We ran HSE06 + Boltzmann transport with a constant mean free path on strontium nickel arsenide (SrNi₂As₂) in I4/mmm (r2SCAN-optimized geometry) (remark: the same calculation in r2SCAN missed its lab check; so anisotropic that a polycrystal's value can lie far from the mean) and found that its weak-field ordinary Hall coefficient at 295 K with the magnetic field along the a axis is -0.053 ×10⁻¹⁰ m³/C, its RH (ordinary, B → 0, B ∥ c, T = 295 K, negative if electron-like) is -0.152 ×10⁻¹⁰ m³/C and its ordinary Hall coefficient R0 in the weak-field limit at 295 K, averaged over directions (negative for electron-like carriers) is -0.086 ×10⁻¹⁰ m³/C.